First-principles data

Al1 As1 Te1 (space group P2₁3) was studied in DFT-r2SCAN, where its ⟨q_Bader⟩(Al) equals 1.96 e, its ⟨q_Bader⟩(As) equals -1.24 e and its ⟨q_Bader⟩(Te) equals -0.72 e.